vdW-DF-C09 run on ZrTiS₄Br₃Cl (P1, #1) finished: orientationally averaged effective hole mass (harmonic average) = 1.474 m_e
HSE06+D3(BJ) run on MgThI2Br4 (C2/m) finished: orientationally averaged effective hole mass (harmonic average) = 1.542 m_e, ω_max(Γ) of the simulation cell = 294.1 cm^-1, E_mix (ref. MgThI₆ and MgThBr₆, both P3̄1m) = 4.890 meV/atom
PBEsol+D3(BJ) run on BTeF (Amm2, #38) (remark: doubtful: it relaxed to a cell whose proportions differ from the given one's by over 8%) finished: orientationally averaged effective hole mass (harmonic average) = 0.455 m_e, G_Hill = 8.08 GPa, Young's modulus (Voigt–Reuss–Hill average) = 20.75 GPa, Voigt-Reuss-Hill Poisson ratio ν_VRH = 0.284
PBEsol run on Sc₂TiSnO₇ (Cm, #8) (remark: doubtful) finished: orientationally averaged effective hole mass (harmonic average) = 2.230 m_e